When a Ga-site vacancy close to the interface of SiO2 on the polar GaN faces (6.0 Å into the GaN from interface 1 (Ga-face (0001) GaN against SiO2), site bonded to 4 N) is calculated with hybrid DFT (HSE06) (remark: one site in one model; a metastable level; the defect moves or rebonds away from this site; this method missed its lab check), the +2/+1 trap level above the GaN valence band edge is 1.06 eV, the E_CBM(GaN) − ε(+2/+1) is 2.15 eV, the Fermi level above the amorphous SiO2 VBM at which charge states +2 and +1 have equal formation energy is 2.08 eV, the Ec − E(+2/+1), amorphous SiO2 is 5.40 eV, the +1/0 trap level above the GaN valence band edge is 1.03 eV and the E_CBM(GaN) − ε(+1/0) is 2.18 eV.
When a V_N carrying 2 extra H atoms near the Si3N4 interface with the polar faces of GaN (1.4 Å deep in a-Si3N4 on N-face GaN (000-1), interface 2) is calculated with TASK (remark: one site in one model; one charge is only metastable; the passivant doesn't stay bonded at the defect; the same calculation in HSE06 missed its lab check), the +3/+2 trap level above the GaN valence band edge is 3.13 eV and the +2/+1 trap level above the GaN valence band edge is -0.73 eV.